| formula | space group | case | theory | remark | relative total energy (R-3m phase taken as zero) [meV/atom] |
|---|---|---|---|---|---|
| ordered Mg0.75Zn0.25O | Pm-3m | - | PET-MAD-S 1.6+D3(BJ) (machine-learned potential) | - | -2.58 |
| ordered In0.5Ga0.5N | Pna21 | - | GGA-PBEsol | doubtful: it includes the strain energy of another functional's geometry | -305.5 |
| HfSnO4 | I41/a | - | MACE-MPA-0 (machine-learned potential) | - | -69.33 |
| Bi2Se3 | Immm | - | revPBE+D3(BJ) | doubtful: it includes the strain energy of another functional's geometry | 233.7 |
| PdNi | R-3m | started as CuPt type | DFT-LDA | doubtful: it includes the strain energy of another functional's geometry | 7.23 |
| wurtzite MgO | P63mc | - | r²SCAN | doubtful: it includes the strain energy of another functional's geometry | 49.67 |
| GaSb | Pa-3 | - | PBE+D3(BJ) | doubtful: it includes the strain energy of another functional's geometry | -189.1 |
| Ni3Fe | Pmmn | - | MEAM (force field) | - | -50.92 |